First-principles data

vdW-DF run on Na2MgHgF6 (R3, rhombohedral), R3 order with 46% unlike pairs (remark: doubtful: it includes the strain energy of another functional's geometry) finished: formation energy = -3.00 eV/atom
rSCAN run on CuAl2-type FeGe2 finished: formation energy = 0.09 eV/atom
r²SCAN run on Ca4Ti3O10 (I4/mmm) finished: formation energy = -3.41 eV/atom; vs expt.: Ca4Ti3O10 (Pbca): formation enthalpy = -5671.7 kJ/mol, or -3.4578 eV/atom (298 K)
GGA-PBEsol run on CdCl3 (C2, monoclinic) finished: formation energy = -0.81 eV/atom